First-principles data

crystal	space group	method	result
NbCo2Cu	P4/mmm	DFT-PBEsol	c13 191.7 GPa; c33 336.6 GPa; c44 139.8 GPa; Poisson's ratio (Voigt–Reuss–Hill average) 0.295; polycrystalline longitudinal elastic wave velocity vl 6.331 km s⁻¹; polycrystalline shear wave velocity 3.412 km s⁻¹
SrMgBiH	P4/nmm	DFT-HSE06	c13 21.85 GPa; c33 42.36 GPa; c44 27.83 GPa; Poisson's ratio (Voigt–Reuss–Hill average) 0.216; polycrystalline longitudinal elastic wave velocity vl 3.480 km s⁻¹; polycrystalline shear wave velocity 2.094 km s⁻¹
CsCuTe	P6_3/mmc, hexagonal	DFT-PBEsol	c13 12.37 GPa; c33 46.90 GPa; c44 14.15 GPa; Poisson's ratio (Voigt–Reuss–Hill average) 0.263; polycrystalline longitudinal elastic wave velocity vl 3.194 km s⁻¹; polycrystalline shear wave velocity 1.812 km s⁻¹
SrMg2Y	P4/mmm, tetragonal	vdW-DF3-opt2	c13 23.89 GPa; c33 40.78 GPa; c44 25.00 GPa; Poisson's ratio (Voigt–Reuss–Hill average) 0.272
NbSiC2	R3m, rhombohedral	DFT-PBEsol	c13 110.9 GPa; c33 386.6 GPa; c44 37.47 GPa; directionally averaged bare plasma frequency 3.838 eV; basal-plane Drude plasma energy ħω_p 3.848 eV; intraband plasma frequency ωp (E ∥ c) 3.818 eV
ordered Sc0.5In0.25Al0.25N	P3m1, trigonal	DFT-PBEsol	c13 122.0 GPa; c33 154.9 GPa; c44 57.94 GPa; Poisson's ratio (Voigt–Reuss–Hill average) 0.349; polycrystalline longitudinal elastic wave velocity vl 6.971 km s⁻¹; polycrystalline shear wave velocity 3.357 km s⁻¹
ordered In0.4Ga0.4Al0.2As	I-4m2, tetragonal	DFT-r2SCAN	c13 49.42 GPa; c33 101.3 GPa; c44 48.51 GPa; Poisson's ratio (Voigt–Reuss–Hill average) 0.260; Vickers hardness predicted by an empirical model 5.752 GPa; polycrystalline longitudinal elastic wave velocity vl 4.785 km s⁻¹
W2IrRu	P4/mmm	DFT-HSE06	c13 259.3 GPa; c33 567.5 GPa; c44 208.2 GPa; Poisson's ratio (Voigt–Reuss–Hill average) 0.288; polycrystalline longitudinal elastic wave velocity vl 5.623 km s⁻¹; polycrystalline shear wave velocity 3.066 km s⁻¹
ordered Cd0.8Zn0.2Te	R3m, rhombohedral	DFT-PBEsol	c13 28.78 GPa; c33 73.17 GPa; c44 13.35 GPa; Poisson's ratio (Voigt–Reuss–Hill average) 0.339; polycrystalline longitudinal elastic wave velocity vl 3.287 km s⁻¹; polycrystalline shear wave velocity 1.621 km s⁻¹
Cs2CaMgSb2	P-4m2	DFT-PBEsol	c13 12.04 GPa; c33 28.06 GPa; c44 6.99 GPa; Poisson's ratio (Voigt–Reuss–Hill average) 0.265; polycrystalline longitudinal elastic wave velocity vl 2.856 km s⁻¹; polycrystalline shear wave velocity 1.616 km s⁻¹
ordered GaP0.6Sb0.4	I-4m2, tetragonal	DFT-r2SCAN	c13 48.50 GPa; c33 113.1 GPa; c44 54.22 GPa; Poisson's ratio (Voigt–Reuss–Hill average) 0.236; Vickers hardness predicted by an empirical model 6.765 GPa; polycrystalline longitudinal elastic wave velocity vl 5.168 km s⁻¹
Ga2AlAs3	P31m, trigonal	DFT-PBEsol	c13 31.76 GPa; c33 151.8 GPa; c44 33.15 GPa; Poisson's ratio (Voigt–Reuss–Hill average) 0.257; Vickers hardness predicted by an empirical model 6.174 GPa; polycrystalline longitudinal elastic wave velocity vl 5.117 km s⁻¹
PtAgCu2	I4/mmm, tetragonal	DFT-PBEsol	c13 171.6 GPa; c33 191.1 GPa; c44 101.6 GPa; directionally averaged bare plasma frequency 6.426 eV; basal-plane Drude plasma energy ħω_p 6.059 eV; intraband plasma frequency ωp (E ∥ c) 7.104 eV
Hf2MoNi	P4/mmm, tetragonal	DFT-HSE06	c13 89.81 GPa; c33 273.1 GPa; c44 45.27 GPa; Poisson's ratio (Voigt–Reuss–Hill average) 0.335; polycrystalline longitudinal elastic wave velocity vl 4.322 km s⁻¹; polycrystalline shear wave velocity 2.151 km s⁻¹
MgSc2O4	R3m, rhombohedral	DFT-PBEsol	c13 96.85 GPa; c33 245.2 GPa; c44 56.75 GPa; Poisson's ratio (Voigt–Reuss–Hill average) 0.310; polycrystalline longitudinal elastic wave velocity vl 8.277 km s⁻¹; polycrystalline shear wave velocity 4.346 km s⁻¹
AgCuCdGeS4	I-4	DFT-PBEsol	c13 62.89 GPa; c33 86.74 GPa; c44 31.54 GPa; Poisson's ratio (Voigt–Reuss–Hill average) 0.358; polycrystalline longitudinal elastic wave velocity vl 4.627 km s⁻¹; polycrystalline shear wave velocity 2.176 km s⁻¹
zinc silicon nitride	R-3m, rhombohedral	DFT-PBEsol	c13 102.8 GPa; c33 500.0 GPa; c44 65.81 GPa; Poisson's ratio (Voigt–Reuss–Hill average) 0.284; polycrystalline longitudinal elastic wave velocity vl 8.443 km s⁻¹; polycrystalline shear wave velocity 4.639 km s⁻¹
Lu2TeH4	R-3m, rhombohedral	DFT-PBEsol	c13 31.23 GPa; c33 195.1 GPa; c44 53.41 GPa; Poisson's ratio (Voigt–Reuss–Hill average) 0.200; polycrystalline longitudinal elastic wave velocity vl 4.307 km s⁻¹; polycrystalline shear wave velocity 2.639 km s⁻¹
CsNa2BN2	I4/mmm, tetragonal	DFT-PBEsol	c13 30.07 GPa; c33 64.95 GPa; c44 17.28 GPa; Poisson's ratio (Voigt–Reuss–Hill average) 0.290; polycrystalline longitudinal elastic wave velocity vl 4.452 km s⁻¹; polycrystalline shear wave velocity 2.422 km s⁻¹
CaMgAu2	P4/mmm, tetragonal	DFT-HSE06	c13 49.21 GPa; c33 107.4 GPa; c44 29.47 GPa; Poisson's ratio (Voigt–Reuss–Hill average) 0.324; polycrystalline longitudinal elastic wave velocity vl 3.267 km s⁻¹; polycrystalline shear wave velocity 1.668 km s⁻¹
Ti2TaBi	P4/mmm, tetragonal	DFT-PBEsol	c13 81.81 GPa; c33 228.1 GPa; c44 74.11 GPa; Poisson's ratio (Voigt–Reuss–Hill average) 0.280; polycrystalline longitudinal elastic wave velocity vl 4.513 km s⁻¹; polycrystalline shear wave velocity 2.496 km s⁻¹
ZrTi2Ru	P4mm, tetragonal	DFT-HSE06	c13 96.47 GPa; c33 213.3 GPa; c44 71.10 GPa; Poisson's ratio (Voigt–Reuss–Hill average) 0.287; polycrystalline longitudinal elastic wave velocity vl 5.933 km s⁻¹; polycrystalline shear wave velocity 3.244 km s⁻¹
Ra2SrBr6	P-62m	DFT-PBEsol	c13 22.85 GPa; c33 44.76 GPa; c44 16.73 GPa; Poisson's ratio (Voigt–Reuss–Hill average) 0.310; polycrystalline longitudinal elastic wave velocity vl 2.982 km s⁻¹; polycrystalline shear wave velocity 1.563 km s⁻¹
W2CGe	R3m	DFT-PBEsol	c13 210.6 GPa; c33 361.4 GPa; c44 73.85 GPa; directionally averaged bare plasma frequency 5.925 eV; basal-plane Drude plasma energy ħω_p 6.119 eV; intraband plasma frequency ωp (E ∥ c) 5.515 eV
NiAu2Zn	P4mm, tetragonal	DFT-PBEsol	c13 166.5 GPa; c33 166.4 GPa; c44 63.77 GPa; directionally averaged bare plasma frequency 6.411 eV; basal-plane Drude plasma energy ħω_p 6.135 eV; intraband plasma frequency ωp (E ∥ c) 6.931 eV
ZnAlBSe4	I-4, tetragonal	DFT-PBEsol	c13 47.99 GPa; c33 76.89 GPa; c44 43.37 GPa; Poisson's ratio (Voigt–Reuss–Hill average) 0.279; polycrystalline longitudinal elastic wave velocity vl 4.437 km s⁻¹; polycrystalline shear wave velocity 2.456 km s⁻¹
CaCu2SiSe4	I-42m, tetragonal	PBEsol+U+D4	c13 54.67 GPa; c33 41.60 GPa; c44 9.27 GPa; Poisson's ratio (Voigt–Reuss–Hill average) 0.423; polycrystalline longitudinal elastic wave velocity vl 3.481 km s⁻¹; polycrystalline shear wave velocity 1.270 km s⁻¹
Ba4SbBiO	I4mm, tetragonal	DFT-PBEsol	c13 19.82 GPa; c33 54.52 GPa; c44 15.83 GPa; Poisson's ratio (Voigt–Reuss–Hill average) 0.263; polycrystalline longitudinal elastic wave velocity vl 3.170 km s⁻¹; polycrystalline shear wave velocity 1.797 km s⁻¹
Al6BP7	R3m, rhombohedral	DFT-PBEsol	c13 51.39 GPa; c33 192.1 GPa; c44 42.17 GPa; Poisson's ratio (Voigt–Reuss–Hill average) 0.279; Vickers hardness predicted by an empirical model 7.125 GPa; polycrystalline longitudinal elastic wave velocity vl 8.006 km s⁻¹
VGaRu2	P4/mmm, tetragonal	DFT-PBEsol	c13 188.3 GPa; c33 401.4 GPa; c44 118.7 GPa; Poisson's ratio (Voigt–Reuss–Hill average) 0.317; polycrystalline longitudinal elastic wave velocity vl 6.296 km s⁻¹; polycrystalline shear wave velocity 3.258 km s⁻¹
ordered Mg2Sn0.5Si0.5O4	P3m1, trigonal	DFT-PBEsol	c13 61.22 GPa; c33 300.8 GPa; c44 38.18 GPa; Poisson's ratio (Voigt–Reuss–Hill average) 0.338; polycrystalline longitudinal elastic wave velocity vl 6.373 km s⁻¹; polycrystalline shear wave velocity 3.153 km s⁻¹
Tl2AgIrCl6	P-3m1, trigonal	DFT-PBEsol	c13 5.39 GPa; c33 27.36 GPa; c44 1.80 GPa; Poisson's ratio (Voigt–Reuss–Hill average) 0.340; polycrystalline longitudinal elastic wave velocity vl 1.905 km s⁻¹; polycrystalline shear wave velocity 0.938 km s⁻¹